Simulation summary

| crystal | symmetry | theory | shear modulus [GPa] | Young's modulus [GPa] |
|---|---|---|---|---|
| KClO4 | Pnma | DFT (r2SCAN) | 10 | 25 |